DFT results

According to rVV10, Zr2SnPtSe8 [P3m1] has a density of states within about 0.4 eV of the Fermi energy of 0.189 states/eV per atom.